Computed values

compound & space group & system & method & result \\
\hline
ordered Mg0.5Zn0.5O & Pmc21, #26 & +1% uniaxial strain parallel to [100] & r2SCAN+D3(BJ)-ATM & direction-averaged optical dielectric constant 3.394; n_∞ (orientational average) 1.842 \\
AuNi4Co2Fe & Pmm2, #25 & (100)-plane biaxial strain: -1% & PBE & mean density of states in a window of roughly ±0.2 eV centred on E_F 0.994 states/eV per atom; spin polarization around the Fermi energy -68.60 %; largest local spin magnetic moment μ_spin 2.655 Bohr magnetons \\
Li7VAs4 & C2/c & - & r2SCAN & atomic volume 17.8 Å3/atom \\
AlZnPdY & F-43m, #216 & lattice parameters set to ScPdZnAl values & PBE & ⟨d_NN⟩ 2.770 angstrom; mean Y-site bond distance (CN = 8) 2.770 angstrom \\